DFT results

InCa4Sb (space group P4/mmm), P atom occupying a Sb lattice site (PSb), site fraction 1/4; r²SCAN+D3(BJ)-ATM; substitution energy E_sub: 0.19 eV
La5Ag2Sn (space group I4/mcm), K substituting for La (12-fold site), 1 in 20; HSE06; substitution energy E_sub: 1.36 eV
Al6P5Sb (space group P3m1), Se atom occupying a P lattice site (SeP) (site 5 of 5), site fraction 1/15; PBEsol; substitution energy E_sub: 0.52 eV
SrCuO2 (space group Cmcm), Re substituting for Cu, 1 in 8; r²SCAN+D3(BJ) (remark: doubtful: it includes the strain energy of another functional's geometry); substitution energy E_sub: 0.38 eV
cadmium diarsenide (space group I4_122), Ni atom occupying a Cd lattice site (NiCd), site fraction 1/8; LAK (remark: doubtful: it includes the strain energy of another functional's geometry); substitution energy E_sub: 1.70 eV
TaRuCoZn (space group F-43m), Pt substituting for Ru, 1 in 8; HSE06; substitution energy E_sub: 0.56 eV
Sn2Pb4STe5 (space group P3m1), Bi atom occupying a Te lattice site (BiTe) (site 3 of 5), site fraction 1/20; rev-vdW-DF2 (remark: doubtful: it includes the strain energy of another functional's geometry); substitution energy E_sub: 1.20 eV
SnTi2ZrS8 (space group P2/m), Nb atom occupying a Sn lattice site (NbSn), site fraction 1/4; vdW-DF-cx (remark: doubtful: it includes the strain energy of another functional's geometry); substitution energy E_sub: -2.56 eV